Simulation summary

## VSi2 [P6222], Pt on V's site
RPBE + defect scattering theory results
remark: not checked against measurements; only the initial slope, as a whole at.% may add far less
residual resistivity in the dilute limit (averaged over directions): 70.0 μΩ cm per at.%

## the gas-phase reaction InMe2(dmp) + H2O → InMe2(OH) + NMe2Pr, dmp: 3-dimethylaminopropyl
transition-state theory on CCSD(T)//PBE0-D3(BJ) results
remark: not checked against measurements; the barrier from the reactants' complex may be much higher
log10 of the rate per molecule in s⁻¹ under 100 Pa of the co-reactant (200 °C): -6.9
log10 of the rate per molecule in s⁻¹ under 100 Pa of the co-reactant (300 °C): -5.3
log10 of the rate per molecule in s⁻¹ under 100 Pa of the co-reactant (400 °C): -4.1

## otherwise H-covered Si(110), reaction CH3* + H* → CH4(g) (recombinative desorption) at two bonded surface atoms (Si-CH3 and Ge-H), 1.25 nm² cell
r2SCAN+rVV10 results
remark: not checked against measurements
reaction energy (to the separated products): 1.53 eV
reaction energy (to the adsorbed products, before desorption): 1.37 eV
desorption energy of the gaseous product: 0.16 eV

## hydroxylated (-111) surface of monoclinic HfO2 with 2.3 terminal and 2.3 bridging OH groups per nm², surface Hf atom (bonded to 6 O, and to Br of the adsorbate; 1.5 Å below the adsorbate-free surface's top heavy atom) beside the adsorbed product of the step O-HfBr3* + H2O → O-HfBr2(OH)* + HBr (earlier: HfBr4 binds at O-H and loses Br as HBr), coverage 0.76 per nm²
HSE06 ΔSCF on r2SCAN+rVV10 geometries results
remark: its lab check passed, but had no case like this; the product may have lower forms; less sure for a transition metal in a compound
core-level Hf 4f7/2 binding-energy shift (relative to the substrate's own line): 0.56 eV

## hexagonal ruthenium [P6_3/mmc, no. 194], in uniaxial strain normal to (11-20), lateral lattice held
DFT (r2SCAN) results
remark: past the first instability in r2SCAN
stiffness of the softest long-wavelength acoustic wave (at 12% tensile strain): 52.4 GPa
stiffness of the softest long-wavelength acoustic wave (at 15% tensile strain): 12.8 GPa

## reaction Al(hfac)Cl2* → AlCl2* + hfac* on Al-terminated θ-CuAl2(001), hfac: hexafluoroacetylacetonate
rev-vdW-DF2 results
remark: DFT didn't follow the whole path
Al-O distance in the transition state (breaking bond): 3.38 Å
magnitude of the transition state's imaginary frequency (rigid slab): 36 cm-1
net Bader charge on the adsorbate in the transition state: -3.19 e
zero-point correction to the forward barrier: -0.04 eV

## bare Co(0001) substrate, ordered monolayer of the phosphonic acid C2H7O3P (R-PO(OH)2 → RPO3H* + ½ H2, R = ethyl), 3.81 molecules per nm², 1 per cell
rev-vdW-DF2 results
remark: not checked against measurements
reaction energy per molecule (from the uncoated surface and the gas, negative if favourable): -1.78 eV
reaction energy per area (from the uncoated surface and the gas, negative if favourable): -6.8 eV/nm²
work function of the uncoated surface: 5.23 eV

## amorphous In-Ga-Zn oxide (In:Ga:Zn = 1:3:6), O atom (neighbours Ga at 1.87 Å (which has 3 O), Ga at 1.96 Å (5 O), Zn at 2.19 Å (4 O), In at 2.32 Å (6 O); 4.8 Å from the defect) at an O vacancy holding one H (charge 0; as H on metal; the missing O was bonded to 1 Ga and 3 Zn; nearest metals Ga at 1.8 Å, Zn at 1.9 Å, Zn at 2.2 Å, Zn at 2.7 Å and Zn at 3.3 Å)
DFT (r2SCAN) results
remark: a learned potential made the glass; this form is never the stable one in HSE06
net s spin on the atom (in its PAW sphere): 0.005 electrons
net p spin on the atom (in its PAW sphere): 0.051 electrons

## a Si vacancy near the interface of SiO2 on Si0.75Ge0.25(001) strained to Si, 3.3 Å into the Si0.75Ge0.25 from interface 2, at a site bonded to 1 Ge + 3 Si
hybrid DFT (HSE06) results
remark: one site in one model; a metastable level; the defect moves or rebonds away from this site; a nearby site is lower; a lower state of another sort isn't counted; not converged with the cell's size; this method missed its lab check
transition level above valence band of Si0.75Ge0.25 (+2/+1): 0.03 eV
transition level below conduction band of Si0.75Ge0.25 (+2/+1): 0.89 eV
transition level above valence band of amorphous SiO2 (+2/+1): 4.43 eV
transition level below conduction band of amorphous SiO2 (+2/+1): 3.05 eV

## F-substituted a-InGaZnO4 (initially bare, 6.0 O nm⁻² replaced, 2 F for each), reaction O(surface) + 2 HF(g) → 2 F(surface) + H2O(g), 1.16 nm² cell
(RPA+rSE)@PBEsol//r2SCAN+rVV10 results
remark: not checked against measurements; one patch of a glass that a learned potential made
mean reaction energy (from zero up to this coverage): -1.84 eV

## tetragonal hafnium silicate [I4_1/amd, no. 141], Ga on the Si site (GaSi), with the pure elements as reservoirs
hybrid DFT (HSE06) results
remark: not checked against measurements
formation energy with Fermi level in mid gap: 3.73 eV
most stable charge with Fermi level in mid gap: -1 e
formation energy with Fermi level at valence band top (charge -1): 7.33 eV

## Ru-doped Σ13 (431)[-111] symmetric tilt grain boundary of bcc Mo, substituting for Mo, 0.99 solute atoms per nm²
r2SCAN + Landauer transport results
remark: this method missed its lab check on pure metals' clean boundaries; may not be converged
specific resistance added to the clean boundary's: 0.009 fΩ m²
specific resistance: 0.819 fΩ m²
mean electron reflection probability: 49.3 %
Landauer conductance per area: 0.6012 ×10¹⁵ S/m²

## m-phase Hf0.5Zr0.5O2 (P21/c) containing gallium at 9.38% and vanadium at 9.38% of all cations, stress-free, one quasi-random Hf13Zr13Ga3V3O64 cell
DFT (PBEsol) results
remark: not checked against measurements
mean optical permittivity: 5.41

## MgSiO3 in the amorphous state, one H2 molecule
PBE0-D3(BJ) on r2SCAN+rVV10 geometries results
remark: not checked against measurements; a learned potential made the glass; in some cells counted from a lower form of the glass, or a lower path may be missing
barrier to permeation (highest point of the easiest path through the glass, relative to the free gas, median over 5 cells): 1.21 eV
barrier to diffusion (highest point of the easiest path through the glass, relative to the lowest site, median over 5 cells): 1.22 eV

## hydrogen abstraction from Ta(CH3CH(CH2)CH3)F4* by the Al-terminated Al3Ta(110) surface to form Ta(CH3C(CH2)CH3)F4* and H*
rev-vdW-DF2 results
remark: this method puts whole depositions too far uphill
reaction energy (each species adsorbed separately): 0.48 eV

## gaseous Cd(OH), name: hydroxocadmium
ωB97X-D3(BJ) results
harmonic wavenumber (mode 1 of 3 in ascending order): 494 cm-1
harmonic wavenumber (mode 2 of 3 in ascending order): 715 cm-1
harmonic wavenumber (mode 3 of 3 in ascending order): 3867 cm-1